La2W2O7 (I41/a), transition: Curie; r2SCAN+U fit to orders; Curie temperature TC in the mean-field approximation (energy-mapping method) 232 K; θCW (fit to energies of magnetic configurations) 232 K; magnon bandwidth W from a fit to the energies of magnetic configurations 88 meV; Dsw (energy-mapping method) 141 meV Å²
Cu2Co3O4 (Pca21); r2SCAN+U; volume 12.0 Å³ per atom
NaFe4In2SbO12 (Pmna), (103)-oriented surface; r2SCAN+U (remark: may be polar); specific surface energy 1.28 J m-2
Mg2AlCr2F15 (P1); r2SCAN+U; formation energy per atom -3.23 eV/atom
Li3C2Br (Cm); r2SCAN; bulk modulus K 25 GPa
KAcGe (Pnma); r2SCAN; formation energy per atom -0.46 eV/atom
ZnAu2SiS4 (I-4); r2SCAN; calculated density 6.27 g/cm³; E_hull (compound itself excluded from the hull) 151 meV/atom; E_coh per atom 3.50 eV/atom
layered LiTiO2, double counting: following, kelvin: 600; r2SCAN+DMFT at 600 K, paramagnetic; gap in the paramagnetic DMFT spectral function 0.0 eV; largest long-lived local moment of the paramagnet along a single axis from dynamical mean-field theory 0.32 Bohr magnetons; maximum root-mean-square z component of the instantaneous local moment in DMFT 1.34 Bohr magnetons
Nb2V5MnSiB4 (Imm2); r2SCAN; shear modulus 66 GPa; E 177 GPa
BaGeIrO6 (P-31c), (11-20) surface; r2SCAN; specific surface energy 0.72 J m-2
Y2MnNi2Si5 (Ibam); r2SCAN; energy gain ΔE of the spin-spiral (SS) state vs. the lowest collinear state 0.0 meV per magnetic atom; magnitude of the spin-spiral wave vector q 0 ° per nm; spin-spiral turn angle between the closest neighbors that turn, measured from collinear alignment 0.00 degrees
AgRuO(PO4) (Pnma); r2SCAN+rVV10; net magnetization 0.00 Bohr magnetons per atom
La2NiMnO6 (R32); r2SCAN+U; net magnetization 0.00 Bohr magnetons per atom; vs experimental value: La2NiMnO6 (double perovskite, P21/c): saturation moment per atom = 0.496 μB (ceramic, low temperature)
Er2CrFe2Ge5 (Ibam); r2SCAN; formation energy per atom -0.40 eV/atom
Ga9As8N (P1); r2SCAN; volume 21.1 Å³ per atom
IrCuSi2 (P21); r2SCAN; computed energy band gap 0.00 eV
MnFeF6 (P-1); r2SCAN+U; volume 12.4 Å³ per atom
LaTbMgAl (F-43m); r2SCAN; calculated density 5.35 g/cm³; E_hull (compound itself excluded from the hull) 19 meV/atom; density of states at the Fermi level 0.61 per eV per atom
Cu2PtRuO5 (P-1); r2SCAN; maximum local magnetic moment 0.74 Bohr magnetons; μ_0M_s 0.01 T; unsigned degree of spin polarisation at EF 28 %
Lu5Cu3O12 (P1); r2SCAN+U; volume 12.4 Å³ per atom
Cu3AlO6 (Pmma); r2SCAN; net magnetization 0.12 Bohr magnetons per atom
Zr3Co3Ge2P (P-62m); r2SCAN; shear modulus 91 GPa; E 228 GPa
MnIrAl2 (P4/mmm); r2SCAN; volume 13.6 Å³ per atom
K2Pd3Ge (R-3m); r2SCAN-L; net magnetization 0.00 Bohr magnetons per atom
Ba4Mo2TcO12 (R-3m); HSE06; maximum local magnetic moment 1.69 Bohr magnetons; μ_0M_s 0.00 T; lowest energy among non-FM spin configurations, referenced to FM -28 meV per magnetic atom
CaMnAl2O6 (P212121); r2SCAN+U; formation energy per atom -2.97 eV/atom
TiPd2Zn (Fm-3m), (211)-oriented surface; PBEsol; WF 4.18 eV
Cd3SeS2 (Cmc21); r2SCAN+rVV10; shear modulus 15 GPa; E 42 GPa
dmitryivanovite (CaAl2O4); r2SCAN; calculated density 3.00 g/cm³; E_hull (compound itself excluded from the hull) 10 meV/atom; E_coh per atom 6.26 eV/atom; vs experimental value: density = 2.98 g/cm³ (monoclinic, 298 K)
ZnMn3Te4 (P4/nmm); r2SCAN+rVV10; calculated density 5.41 g/cm³; E_hull (compound itself excluded from the hull) 36 meV/atom; E_coh per atom 3.28 eV/atom
NiAl2O3(O2) (C2/c); r2SCAN+U; volume 8.8 Å³ per atom
TiMo2Fe2Ru4Zn2Sb (I4/mmm), (100)-oriented surface; r2SCAN; specific surface energy 2.10 J m-2